Calculated properties

We ran ωB97M-V/SMD//B3LYP-D4 with no outer waters on the reaction [Zn(H$_2$O)$_6$]²⁺ + C$_3$H$_5$O$_3$⁻ ⇌ [Zn(C$_3$H$_5$O$_3$)(H$_2$O)$_5$]⁺ + H$_2$O in aqueous solution (ligand, in any protonation state: L-lactate) (remark: this method missed its lab check; the method's mean absolute error on like measurements is 8.1 log units) and found that its log10 of the binding constant at 25 °C is 5.1 and its standard Gibbs energy of reaction at 25 °C is -28.9 kJ/mol. We ran ωB97M-V/C-PCM//B3LYP-D4 with no outer waters on the aqueous equilibrium [Co(H2O)6]²⁺ + CH2N5⁻ ⇌ [Co(CH2N5)(H2O)5]⁺ + H2O (ligand, in any protonation state: 5-aminotetrazolate) (remark: the same calculation in ωB97M-V/SMD missed its lab check) and found that its log10 of the binding constant at 25 °C is 7.6. We ran r2SCAN-D4/SMD//B3LYP-D4 with 12 explicit outer waters on the aqueous equilibrium [Cu(C2H3N3)(OH)] + C2H2N3⁻ ⇌ [Cu(C2H2N3)2]⁻ + H2O (ligand, in any protonation state: 1,2,4-triazole) (remark: the same calculation in ωB97M-V/SMD missed its lab check; the method's mean absolute error on like measurements is 1.9 log units) and found that its log10 of the binding constant at 25 °C is 9.4. We ran PBE0-D3(BJ)/SMD//B3LYP-D4 with 12 explicit outer waters on the aqueous equilibrium [Fe(H2O)6]³⁺ + CHN4⁻ ⇌ [Fe(CH2N4)(OH)(H2O)4]²⁺ + H2O (ligand, in any protonation state: tetrazolate) (remark: the same calculation in ωB97M-V/SMD missed its lab check; the method's mean absolute error on like measurements is 2.2 log units) and found that its log10 of the binding constant at 25 °C is 2.3. When the reaction [Zn(H$_2$O)$_6$]²⁺ + C$_5$H$_7$O$_2$⁻ ⇌ [Zn(C$_5$H$_7$O$_2$)(H$_2$O)$_4$]⁺ + 2 H$_2$O in aqueous solution (ligand, in any protonation state: acetylacetonate) is calculated with r2SCAN-D4/SMD//B3LYP-D4 with 12 explicit outer waters (remark: the same calculation in ωB97M-V/SMD missed its lab check; the method's mean absolute error on like measurements is 1.9 log units), the log10 of the binding constant at 25 °C is 8.7. When the aqueous equilibrium [Ga(H2O)6]³⁺ + Cl⁻ ⇌ [GaCl(H2O)5]²⁺ + H2O is calculated with PBE0-D3(BJ)/SMD//B3LYP-D4 with no outer waters (remark: the same calculation in ωB97M-V/SMD missed its lab check; the method's mean absolute error on like measurements is 8.8 log units), the log10 of the binding constant at 25 °C is 12.4. We ran ωB97M-V/SMD//B3LYP-D4 with 12 explicit outer waters on the displacement of H$_2$O from [Ru(H$_2$O)$_6$]³⁺ by C$_3$H$_4$N$_2$ to form [Ru(C$_3$H$_4$N$_2$)(H$_2$O)$_5$]³⁺ in aqueous solution (ligand, in any protonation state: imidazole) (remark: this method missed its lab check; the method's mean absolute error on like measurements is 1.8 log units) and found that its log10 of the binding constant at 25 °C is 8.2 and its standard Gibbs energy of reaction at 25 °C is -46.6 kJ/mol. When the aqueous equilibrium [Al(H2O)6]³⁺ + CHO2⁻ ⇌ [Al(CHO2)(H2O)5]²⁺ + H2O (ligand, in any protonation state: formate) is calculated with ωB97M-V/SMD//B3LYP-D4 with 12 explicit outer waters plus a DLPNO-CCSD(T) correction found without them (remark: the same calculation in ωB97M-V/SMD missed its lab check; the method's mean absolute error on like measurements is 2.3 log units), the log10 of the binding constant at 25 °C is 1.9. We ran DLPNO-CCSD(T)/CBS//B3LYP-D4 plus ωB97M-V/SMD solvation with no outer waters on [Ga(H$_2$O)$_6$]³⁺(aq) + C$_3$H$_6$NO$_3$⁻(aq) ⇌ [Ga(C$_3$H$_6$NO$_3$)(H$_2$O)$_4$]²⁺(aq) + 2 H$_2$O (ligand, in any protonation state: L-serinate) (remark: the same calculation in ωB97M-V/SMD missed its lab check; the method's mean absolute error on like measurements is 9.5 log units) and found that its log10 of the binding constant at 25 °C is 24.3. When the binding of C$_3$H$_2$O$_4$²⁻ to [Ru(C$_3$H$_2$O$_4$)(H$_2$O)$_4$]⁺ in water to give [Ru(C$_3$H$_2$O$_4$)$_2$(H$_2$O)$_2$]⁻ and 2 H$_2$O (ligand, in any protonation state: malonate) is calculated with PBE0-D3(BJ)/SMD//B3LYP-D4 with no outer waters (remark: the same calculation in ωB97M-V/SMD missed its lab check; the method's mean absolute error on like measurements is 8.8 log units), the log10 of the binding constant at 25 °C is 22.0. We ran PBE0-D3(BJ)/SMD//B3LYP-D4 with no outer waters on [Fe(H$_2$O)$_6$]³⁺(aq) + CO$_3$²⁻(aq) ⇌ [Fe(HCO$_3$)(OH)(H$_2$O)$_4$]⁺(aq) + H$_2$O (ligand, in any protonation state: carbonate) (remark: the same calculation in ωB97M-V/SMD missed its lab check; the method's mean absolute error on like measurements is 8.8 log units) and found that its log10 of the binding constant at 25 °C is 34.6. When the reaction of [Co(H$_2$O)$_6$]²⁺ with C$_2$H$_2$O$_2$S²⁻ in water to give [Co(C$_2$H$_2$O$_2$S)(H$_2$O)$_4$] and 2 H$_2$O (ligand, in any protonation state: thioglycolate) is calculated with r2SCAN-D4/SMD//B3LYP-D4 with no outer waters (remark: the same calculation in ωB97M-V/SMD missed its lab check; the method's mean absolute error on like measurements is 8.8 log units), the log10 of the binding constant at 25 °C is 24.1. When the aqueous equilibrium [Co(H2O)6]²⁺ + C3H6NO2⁻ ⇌ [Co(C3H6NO2)(H2O)4]⁺ + 2 H2O (ligand, in any protonation state: β-alaninate) is calculated with ωB97M-V/C-PCM//B3LYP-D4 with no outer waters (remark: the same calculation in ωB97M-V/SMD missed its lab check), the log10 of the binding constant at 25 °C is 17.2. We ran PBE0-D3(BJ)/SMD//B3LYP-D4 with 12 explicit outer waters on [Au(H$_2$O)$_2$]⁺(aq) + I⁻(aq) ⇌ [AuI(H$_2$O)](aq) + H$_2$O (remark: the same calculation in ωB97M-V/SMD missed its lab check; the method's mean absolute error on like measurements is 2.2 log units) and found that its log10 of the binding constant at 25 °C is 10.8. We ran ωB97M-V/SMD//B3LYP-D4 with 12 explicit outer waters plus a DLPNO-CCSD(T) correction found without them on the reaction [Bi(H$_2$O)$_8$]³⁺ + C$_2$H$_8$N$_2$ ⇌ [Bi(C$_2$H$_8$N$_2$)(H$_2$O)$_5$]³⁺ + 3 H$_2$O in aqueous solution (ligand, in any protonation state: ethylenediamine) (remark: the same calculation in ωB97M-V/SMD missed its lab check; the method's mean absolute error on like measurements is 2.3 log units; a structure keeps a stray imaginary mode) and found that its log10 of the binding constant at 25 °C is 12.8. When the reaction [Sc(HO$_2$)(H$_2$O)$_5$]²⁺ + HO$_2$⁻ ⇌ [Sc(HO$_2$)$_2$(H$_2$O)$_4$]⁺ + H$_2$O in aqueous solution (ligand, in any protonation state: peroxide) is calculated with r2SCAN-D4/SMD//B3LYP-D4 with no outer waters (remark: the same calculation in ωB97M-V/SMD missed its lab check; the method's mean absolute error on like measurements is 8.8 log units), the log10 of the binding constant at 25 °C is 17.0. When the aqueous equilibrium [ZrF4(H2O)4] + F⁻ ⇌ [ZrF5(H2O)]⁻ + 3 H2O is calculated with PBE0-D3(BJ)/SMD//B3LYP-D4 with 12 explicit outer waters (remark: the same calculation in ωB97M-V/SMD missed its lab check; the method's mean absolute error on like measurements is 2.2 log units), the log10 of the binding constant at 25 °C is 6.7. When the conversion of aqueous [Cd(NO$_3$)(H$_2$O)$_5$]⁺ and NO$_3$⁻ into dissolved [Cd(NO$_3$)$_2$(H$_2$O)$_4$] plus H$_2$O (ligand, in any protonation state: nitrate) is calculated with PBE0-D3(BJ)/SMD//B3LYP-D4 with 12 explicit outer waters (remark: the same calculation in ωB97M-V/SMD missed its lab check; the method's mean absolute error on like measurements is 2.2 log units), the log10 of the binding constant at 25 °C is 1.7. When the reaction of [Sn(H$_2$O)$_5$]²⁺ with C$_3$H$_4$N$_2$ in water to give [Sn(C$_3$H$_4$N$_2$)(H$_2$O)$_3$]²⁺ and 2 H$_2$O (ligand, in any protonation state: pyrazole) is calculated with ωB97M-V/C-PCM//B3LYP-D4 with no outer waters (remark: the same calculation in ωB97M-V/SMD missed its lab check), the log10 of the binding constant at 25 °C is 1.8. We ran ωB97M-V/SMD//B3LYP-D4 with 12 explicit outer waters on the reaction [Pt(H$_2$O)$_4$]²⁺ + CH$_2$N$_5$⁻ ⇌ [Pt(CH$_3$N$_5$)(OH)(H$_2$O)$_2$]⁺ + H$_2$O in aqueous solution (ligand, in any protonation state: 5-aminotetrazolate) (remark: this method missed its lab check; the method's mean absolute error on like measurements is 1.8 log units) and found that its log10 of the binding constant at 25 °C is 11.9 and its standard Gibbs energy of reaction at 25 °C is -67.8 kJ/mol. When the reaction of [Ru(H$_2$O)$_6$]²⁺ with C$_2$H$_8$N$_2$ in water to give [Ru(C$_2$H$_8$N$_2$)(H$_2$O)$_4$]²⁺ and 2 H$_2$O (ligand, in any protonation state: ethylenediamine) is calculated with ωB97M-V/C-PCM//B3LYP-D4 with no outer waters (remark: the same calculation in ωB97M-V/SMD missed its lab check), the log10 of the binding constant at 25 °C is 24.6. We ran LC-ωPBE-D3(BJ)/SMD//B3LYP-D4 with no outer waters on the displacement of H$_2$O from [Cr(H$_2$O)$_6$]³⁺ by C$_3$H$_4$N$_2$ to form [Cr(C$_3$H$_4$N$_2$)(H$_2$O)$_5$]³⁺ in aqueous solution (ligand, in any protonation state: imidazole) (remark: the same calculation in ωB97M-V/SMD missed its lab check; the method's mean absolute error on like measurements is 8.8 log units) and found that its log10 of the binding constant at 25 °C is 8.2. We ran ωB97M-V/SMD//B3LYP-D4 with no outer waters on the displacement of H$_2$O from [Co(NH$_3$)$_2$(H$_2$O)$_4$]³⁺ by NH$_3$ to form [Co(NH$_3$)$_3$(H$_2$O)$_3$]³⁺ in aqueous solution (remark: this method missed its lab check; the method's mean absolute error on like measurements is 8.1 log units; a species may have a lower form) and found that its log10 of the binding constant at 25 °C is 11.7 and its standard Gibbs energy of reaction at 25 °C is -66.6 kJ/mol. When the reaction [Ni(H$_2$O)$_6$]²⁺ + C$_2$H$_4$NO$_2$⁻ ⇌ [Ni(C$_2$H$_4$NO$_2$)(H$_2$O)$_4$]⁺ + 2 H$_2$O in aqueous solution (ligand, in any protonation state: glycinate) is calculated with ωB97M-V/SMD//B3LYP-D4 with no outer waters (remark: this method missed its lab check; the method's mean absolute error on like measurements is 8.1 log units), the log10 of the binding constant at 25 °C is 15.3 and the standard Gibbs energy of reaction at 25 °C is -87.2 kJ/mol. We ran PBE0-D3(BJ)/SMD//B3LYP-D4 with no outer waters on the reaction [Cd(H$_2$O)$_7$]²⁺ + NO$_3$⁻ ⇌ [Cd(NO$_3$)(H$_2$O)$_5$]⁺ + 2 H$_2$O in aqueous solution (ligand, in any protonation state: nitrate) (remark: the same calculation in ωB97M-V/SMD missed its lab check; the method's mean absolute error on like measurements is 8.8 log units) and found that its log10 of the binding constant at 25 °C is 3.5. We ran ωB97M-V/SMD//B3LYP-D4 with no outer waters on complex formation in water ([HfF$_3$(H$_2$O)$_5$]⁺ + F⁻ ⇄ [HfF$_4$(H$_2$O)$_2$] + 3 H$_2$O) (remark: this method missed its lab check; the method's mean absolute error on like measurements is 8.1 log units; a structure keeps a stray imaginary mode) and found that its log10 of the binding constant at 25 °C is 24.1 and its standard Gibbs energy of reaction at 25 °C is -137.4 kJ/mol. We ran r2SCAN-D4/SMD//B3LYP-D4 with 12 explicit outer waters on the formation of [La(C$_2$O$_4$)(H$_2$O)$_6$]⁺ from [La(H$_2$O)$_9$]³⁺ and C$_2$O$_4$²⁻ in aqueous solution with release of 3 H$_2$O (ligand, in any protonation state: oxalate) (remark: the same calculation in ωB97M-V/SMD missed its lab check; the method's mean absolute error on like measurements is 1.9 log units) and found that its log10 of the binding constant at 25 °C is 7.2. When [Zn(H$_2$O)$_6$]²⁺ + C$_4$H$_2$O$_4$²⁻ = [Zn(C$_4$H$_2$O$_4$)(H$_2$O)$_5$] + H$_2$O (aqueous) (ligand, in any protonation state: maleate) is calculated with ωB97M-V/SMD//B3LYP-D4 with 12 explicit outer waters plus a DLPNO-CCSD(T) correction found without them (remark: the same calculation in ωB97M-V/SMD missed its lab check; the method's mean absolute error on like measurements is 2.3 log units), the log10 of the binding constant at 25 °C is 5.8. We ran PBE0-D3(BJ)/SMD//B3LYP-D4 with no outer waters on the aqueous equilibrium [Ga(HO2)2(H2O)4]⁺ + HO2⁻ ⇌ [Ga(HO2)3(H2O)2] + 2 H2O (ligand, in any protonation state: peroxide) (remark: the same calculation in ωB97M-V/SMD missed its lab check; the method's mean absolute error on like measurements is 8.8 log units) and found that its log10 of the binding constant at 25 °C is 17.0. We ran r2SCAN-D4/SMD//B3LYP-D4 with 12 explicit outer waters on the aqueous equilibrium [GaF2(H2O)4]⁺ + F⁻ ⇌ [GaF3(H2O)3] + H2O (remark: the same calculation in ωB97M-V/SMD missed its lab check; the method's mean absolute error on like measurements is 1.9 log units) and found that its log10 of the binding constant at 25 °C is 3.1. When the reaction of [Cu(H$_2$O)$_6$]²⁺ with S$_2$O$_3$²⁻ in water to give [Cu(S$_2$O$_3$)(H$_2$O)$_3$] and 3 H$_2$O (ligand, in any protonation state: thiosulfate) is calculated with r2SCAN-D4/SMD//B3LYP-D4 with no outer waters (remark: the same calculation in ωB97M-V/SMD missed its lab check; the method's mean absolute error on like measurements is 8.8 log units), the log10 of the binding constant at 25 °C is 21.4. We ran r2SCAN-D4/SMD//B3LYP-D4 with no outer waters on the reaction of [Zn(H$_2$O)$_6$]²⁺ with C$_2$H$_3$N$_3$ in water to give [Zn(C$_2$H$_3$N$_3$)(H$_2$O)$_5$]²⁺ and H$_2$O (ligand, in any protonation state: 1,2,3-triazole) (remark: the same calculation in ωB97M-V/SMD missed its lab check; the method's mean absolute error on like measurements is 8.8 log units) and found that its log10 of the binding constant at 25 °C is 0.1.